HISS predicts that Ga-site vanadium in GaSb (net spin 2 μB at charge 0 and 3 μB at charge -1) has a ΔQ (0/-1) of 3.19 amu^½ Å and a maximum ionic displacement between the 0 and -1 charge states of 0.19 Å.
HISS gives the Sn_Ga-Vac_In associate in monoclinic InGaZnO4 (P2/m, no. 10) (with its cations ordered, on the In site with 6 O neighbours at a mean 2.19 Å, net spin 1 μB at charge -1 and 0 μB at charge -2) (remark: the same atoms are lower as another defect) a ΔQ (-1/-2) of 3.13 amu^½ Å and a maximum ionic displacement between the -1 and -2 charge states of 0.20 Å.
r²SCAN on HSE06 geometries gives Cl on O's site next to Fe on Ga's site in beta-Ga2O3 (C2/m) (charge +1, spin 5/2, on the O site with 3 Ga at a mean 1.91 Å and the Ga site with 6 O at a mean 2.00 Å, about C1 symmetry, nucleus: O with 3 Ga at 1.88 to 2.04 Å and 1 Fe at 2.13 Å, 2.13 Å from the atom with the most spin) (remark: in a test radical the isotropic part was over 25% off the all-electron value) an a_iso(¹⁷O) of -11.0 MHz and an A_dip(¹⁷O) (A∥ = A_iso + 2A_dip) of -2.61 MHz.
r²SCAN+rVV10//rev-vdW-DF2 gives breakdown of HCOOH* into HCO* and OH* on an Ru(0001) surface carrying a preadsorbed O layer of 5.9 atoms per nm² (1.02 nm² cell) (remark: not checked against measurements) a reaction energy with each species adsorbed separately of 0.05 eV.
r²SCAN on HSE06 geometries gives the Y_Al-Zn_Al associate in alpha-Al2O3 (R-3c, no. 167) (charge 0, spin 1/2, about C1 symmetry, nucleus: Al with 6 O at 1.84 to 1.98 Å, 1.87 Å from the atom with the most spin) (remark: the isotropic part lacks core polarization) an isotropic hyperfine parameter a for ²⁷Al of -17.5 MHz and a b(²⁷Al) = (A∥ − A_iso)/2 of 0.74 MHz.
DFT-r2SCAN gives N substituting for O near the a-Al2O3/a-InGaZn4O7 interface (0.8 Å into the amorphous Al2O3 from interface 1, at a site bonded to 2 Al + 1 Zn) (remark: one site in one model; shallow levels aren't counted) a stable charge state across the a-InGaZn4O7 band gap of 0.00 e.
r²SCAN molecular dynamics gives the recoil ejection of MoO2 from the surface of MoS2 monolayer with S partially exchanged for O (2.9 × 10¹⁴ cm⁻²) (kick along the outward normal to the group MoO2 as a whole with ligands that it shared with its neighbours, which has 4 Mo-S and 4 O-Mo bonds to the surface and whose Mo lies 1.66 Å below the highest atom, 1.40 nm² cell at 0 K, one trajectory after a recoil of 19.18 eV) a rise in potential energy 122.3 fs into the simulation of 12.66 eV, a rise in potential energy 154.09 fs into the simulation of 12.40 eV, a rise in potential energy 190.76 fs into the simulation of 13.03 eV, a rise in potential energy 241.93 fs into the simulation of 13.36 eV, a rise in potential energy 298.08 fs into the simulation of 14.69 eV and a rise in potential energy 354.88 fs into the simulation of 13.84 eV.
DFT-HSE06 predicts that V_O + N near the interface of a-Al2O3 on a-InGa3Zn2O8 (5.2 Å into the amorphous Al2O3 from interface 1) (remark: one site in one model; this method missed its lab check) has a Fermi-contact term A_iso for N-14, atom of highest spin density, q = +3 of 18.8 MHz.
r²SCAN+rVV10 gives Pca2₁ ZrO2 with 3.12% Be on cation sites, compensated by vacancies on 1.56% of O sites ((111) film at 0% biaxial strain, one quasi-random Zr31BeO63 cell, uniform polarization reversal with the polar and spacer layers swapping roles) (remark: not checked against measurements) a ferroelectric switching energy barrier of 26.0 meV per formula unit, an energy of the switched state referenced to the as-built state, dopants staying on the same sites of -5.1 meV per formula unit, a Ps along c (ΔP/2) of 46.8 μC/cm2 and an out-of-plane spontaneous polarisation of 27.4 μC/cm2.
optB86b-vdW on r²SCAN geometries predicts that the Ni_Au defect in cubic AuAl2 (Fm-3m, no. 225) (remark: not checked against measurements) has a defect formation energy of dissolved Ni, chemical potentials fixed by bulk Ni and bulk Au of -0.18 eV.
r²SCAN on r²SCAN+rVV10 geometries predicts that intact adsorbed O2 on Si0.5Ge0.5(100)-(2×1), with one Cl on each dimer atom (coverage 0.82 per nm²) (remark: one random arrangement of the alloy; at best metastable, as a reacted form is lower; a bond of the surface opens) has an adsorbate-induced vacuum level shift relative to the adsorbate-free surface of -0.15 eV.
r²SCAN+rVV10//rev-vdW-DF2 gives Al(CH3) adsorbed on Al-terminated Al3Ti(110) precovered with 5.7 Al(CH3) per nm² (1.4 nm² cell) (remark: the same calculation in rev-vdW-DF2 missed its lab check on clean surfaces; the layer has a lower arrangement that the search missed; the search may have missed a lower arrangement of the layer) an E_f [reference phases: Al(s), CH4(g), H2(g)] of 0.30 eV and a coverage-induced change in adsorption energy from the clean surface (positive if weaker) of 0.29 eV.